Zn₃BeS₄ (#160)
functional: the study of doping limits (r2SCAN, against HSE06's band edges)
n-type doping limit below the CBM: 0.94 eV
p-type pinning level E_pin − E_VBM: -0.28 eV
higher of the two doping limits, each measured into the gap from its band edge: 0.94 eV

CuC₂H₄SI (#2)
functional: DD-r2SCANH with spin-orbit coupling
calculated energy band gap: 4.84 eV

stannite Cu₂CdGeTe₄, Cl interstitial
functional: the study of a defect (r2SCAN+rVV10, against HSE06's band edges)
E_form (mid-gap Fermi level, growth conditions favoring the defect): 2.44 eV
interstitial E_f at EF = Eg/2 (elemental chemical potential): 0.81 eV

Pd23ZnSb12Te12 (R3)
functional: r²SCAN
cell volume per atom: 21.3 Å³/atom

Rb₂ZnGeTe₄ (#121)
functional: HSE
E_f: -0.70 eV/atom

SmPdAl (#62)
functional: r²SCAN
cell volume per atom: 20.5 Å³/atom

Pa₂SnSb₃ (#115)
functional: r²SCAN
smallest principal plasma frequency: 1.57 eV
largest principal plasma frequency: 3.50 eV
a-axis plasma frequency: 3.50 eV
plasma frequency ωp along b: 3.50 eV
plasma energy along the c direction: 1.57 eV
root mean square Fermi velocity: 3.68 10⁵ m/s

Mg₃CdS₄ (#65)
functional: a fit to the RPA's screening (on r2SCAN's bands)
screening parameter: 1.30 Å⁻¹

Nb₄CoGe(100) surface (#124)
functional: r²SCAN
remark: on (100), with the saddle 0.49 eV below the gas
energy barrier for dissociating gaseous H₂ on the surface (r²SCAN): 0 eV

TiGaSi (#63)
functional: DFT-LDA
mass density: 5.64 g/cm^3
decomposition energy (negative if stable): 23 meV per atom
density of states at the Fermi level: 0.52 per eV per atom

Ba₃V₂O₇ (#139)
functional: HSE
cell volume per atom: 13.9 Å³/atom

Ca₃La₂Ag₃IrF₁₈ (#6)
functional: PBE0
E_f: -3.09 eV/atom

Ti₃MoRe₂(010) surface (#65)
functional: r²SCAN
γ_surf: 2.57 J/m2

GaSiSe₃ (#148)
functional: the study of doping limits (r2SCAN+rVV10, against HSE06's band edges)
p-type pinning level E_pin − E_VBM: 0.63 eV
n-type doping limit below the CBM: -0.093 eV

Mn₂Al₅(213̄0) surface (#194)
functional: r²SCAN
γ_surf: 1.59 J/m2

MgHg₃Te₄ (#215)
functional: r2SCAN+rVV10
bulk modulus: 42 GPa

BaYAgSe₃ (#63)
functional: DD-RSH-CAM with spin-orbit coupling
calculated bandgap difference (lowest direct − fundamental, DD-RSH-CAM): 0.35 eV

Sc₆GeS₃ (#11)
functional: r²SCAN
elongation of the equilibrium crystal habit: 1.02
equilibrium crystal shape (ECS) flatness: 1.067
dominant facet family's share of the equilibrium crystal shape (ECS) area: 21 %
average surface energy of the equilibrium crystal shape: 1.03 J/m2
formation energy at a particle size of 5 nm: -1.297 eV/atom
sphericity of the equilibrium crystal shape: 0.93

CuZn2AlSe4 (I-42m), (101) surface
functional: r²SCAN
γ_surf: 0.51 J/m2

HfZr5C5 (C2/m), (010) surface
functional: r²SCAN
γ_surf: 1.64 J/m2

Tc₃Ni₇ (#12)
functional: r²SCAN
cell volume per atom: 11.7 Å³/atom

CaZn₄O₅ (#156)
functional: HSE
calculated energy band gap: 2.03 eV

karrooite (MgTi2O5) (Cmcm)
functional: evGW0 from r2SCAN
minimum direct band gap (evGW0): 5.46 eV
lab value: band gap 3.4 eV (pseudobrookite)

tungstenite (WS₂) (#194)
functional: r2SCAN+rVV10
mass density: 7.58 g/cm^3
decomposition energy (negative if stable): -916 meV per atom
cohesive energy of the solid: 5.77 eV/atom
lab value: density 7.5 g/cm³ (C7), cohesive energy 5.78 eV per atom